First-principles data

Within transition-state theory on r2SCAN+rVV10, the reaction I* + H* → HI(g) (recombinative desorption) at the two atoms of one dimer (Ge-I and Ge-H) on otherwise clean Si(001)-(2×1) surface (2.36 nm² cell) (remark: this method missed its lab check on barriers; the products lie above the transition state) is found to have a log10 k (k in s⁻¹) at 400 °C of 0.6, a log10 k (k in s⁻¹) at 600 °C of 3.6, a log10 k (k in s⁻¹) at 800 °C of 5.5 and a log10 k (k in s⁻¹) at 1000 °C of 6.7.